Calculated properties

| compound | space group | system | method | remark | result |
|---|---|---|---|---|---|
| amorphous InGaZnO4 with 6.9 OH per nm² | - | surface In atom (bonded to 4 O, and to O of the adsorbate; 1.4 Å below the adsorbate-free surface's top heavy atom) beside reacted CO2 (turned into CHO3 (with OH from the slab, on In and Zn)), coverage 0.86 per nm² | r²SCAN on r²SCAN+rVV10 geometries | one small patch, and a learned potential made the glass; the surface is metastable, as it has a lower form; other products may be lower | Q_Bader of In (ground state) 1.96 e; Bader charge on In in the core-hole state, including the charge of the hole 2.41 e |
| bare InP(110) | - | surface In atom (bonded to 3 P, and to Cl of the adsorbate; 0.3 Å below the adsorbate-free surface's top heavy atom) beside the adsorbed product of the step MoO2Cl2 → MoO2Cl* + Cl*, coverage 0.68 per nm² | r²SCAN on r²SCAN+rVV10 geometries | the product may have lower forms | Q_Bader of In (ground state) 1.08 e; Bader charge on In in the core-hole state, including the charge of the hole 1.27 e |
| gaseous triethylindium (InEt3) | - | In atom (bonded to 3 C), molecule in vacuo | r²SCAN on r²SCAN+rVV10 geometries | - | Q_Bader of In (ground state) 1.14 e; Bader charge on In in the core-hole state, including the charge of the hole 1.48 e |
| hydroxylated bixbyite In2O3(111), with 3.4 bridging OH per nm² | - | surface In atom (bonded to 5 O, and to S of the adsorbate; 1.6 Å below the adsorbate-free surface's top heavy atom) beside reacted EtSH (split into C2H5S (on In) and H (on O)), coverage 0.56 per nm² | r²SCAN on r²SCAN+rVV10 geometries | other products may be lower | Q_Bader of In (ground state) 1.81 e; Bader charge on In in the core-hole state, including the charge of the hole 2.19 e |
| amorphous Al2O3 with one added In atom | - | total cell charge +1, mean over cells of the lowest-energy site | r²SCAN | a learned potential made the glass | In Bader charge 0.81 e; net spin magnetization 0 Bohr magnetons |
| In single atom + V_S(top) in free-standing 1T-HfS2 monolayer | - | adsorption geometry, approach from the underside | r²SCAN+rVV10 | - | In Bader charge 0.73 e; In magnetic moment (Hirshfeld) 0.00 Bohr magnetons; net spin magnetization 1 Bohr magnetons; shortest In-S distance 2.88 Å |
| one In atom on defect-free freestanding single-layer 1H-MoS2 | - | at the site where it adsorbs | r²SCAN+rVV10 | - | In Bader charge 0.74 e; shortest In-S distance 2.87 Å |
| rutile SnO2 | P42/mnm | In on Sn's site next to Nb on Sn's site, charge 0, atom: In with 6 O at 2.10 to 2.25 Å, part of the defect | r²SCAN | - | QTAIM atomic charge of In in the ground state 2.01 e |
| Ir | Fm-3m, #225 | In substituting for Ir at the (111) coherent twin boundary | r²SCAN | - | net atomic charge of In from Bader analysis, site nearest the fault plane 1.02 e; nearest-neighbour distance of In at the site closest to the fault plane 2.764 Å; Bader charge of In far from the fault 1.03 e; dNN(In) far from the fault 2.758 Å; V_rel (far from the fault) 4.6 Å3 |
| GaN | P63mc, #186 | indium on a gallium site at an I2-type (0001) stacking fault, defect charge of 0 | r²SCAN | - | net atomic charge of In from Bader analysis, site nearest the fault plane 1.56 e; nearest-neighbour distance of In at the site closest to the fault plane 2.105 Å; Bader charge of In far from the fault 1.58 e; dNN(In) far from the fault 2.106 Å; V_rel (far from the fault) 7.5 Å3 |
| AlN | P63mc, #186 | decohesion at a (10-10) layer of indium atoms substituting for aluminum, wurtzite phase, In areal density 1.62 nm⁻² (1 per 4 in-plane primitive cells), neutral supercell, cleavage plane between atomic layers separated by 1.79 Å, mixed Al/N termination on each side, In on the relaxed cleavage surface | r²SCAN | - | net Bader charge of indium 1.45 e; minimum In-N distance 2.031 Å; In height above the topmost host atom 0.07 Å |
| OZn | P63mc, #186 | In replacing Zn at the I1 fault, (0001) plane,, defect charge of +1 | r²SCAN | - | net atomic charge of In from Bader analysis, site nearest the fault plane 1.83 e; nearest-neighbour distance of In at the site closest to the fault plane 2.056 Å; Bader charge of In far from the fault 1.84 e; dNN(In) far from the fault 2.056 Å |
| In/1H-MoSe2 free-standing monolayer with one Se2 double vacancy, both Se atoms of a column removed (one In atom) | - | at the site where it adsorbs | r²SCAN+rVV10 | - | In Bader charge 0.48 e; In magnetic moment (Hirshfeld) 0.01 Bohr magnetons; net spin magnetization 1 Bohr magnetons; shortest In-Mo distance 3.32 Å |
| amorphous Ta36Si14N50 with one added In atom | - | relaxation started from the biggest holes in the network, averaged over sites | r²SCAN | a learned potential made the glass | In Bader charge at the local minimum 0.81 e; Bader volume of In at its equilibrium site 16.8 Å3; magnetic moment of In at rest (not at a saddle point) 0.0 Bohr magnetons; d_min(In–X) at rest, X = any neighbouring atom 2.23 Å |
| (OH + H)/Si0.5Ge0.5(100) (Si–OH and Ge–H on each dimer, alternate sides of the row) | - | In atom (in C2H6In; bonded to 2 C, and to O and Ge of the surface) of reacted InMe3 (split into C2H6In (on Ge and O) and CH3 (on Si)), surface coverage 0.82 nm⁻² | r²SCAN on r²SCAN+rVV10 geometries | one random arrangement of the alloy; other products may be lower | Q_Bader of In (ground state) 1.09 e; Bader charge on In in the core-hole state, including the charge of the hole 1.29 e; screening electrons gained by the adsorbate with the core hole (Bader count, which overstates charge transfer) 0.53 |
| one In atom on free-standing single-layer h-BN with one missing B atom, under 2% biaxial tensile strain | - | at the site where it adsorbs | r²SCAN+rVV10 | - | In Bader charge 1.58 e; In magnetic moment (Hirshfeld) 0.00 Bohr magnetons; net spin magnetization 0 Bohr magnetons; shortest In-N distance 1.97 Å |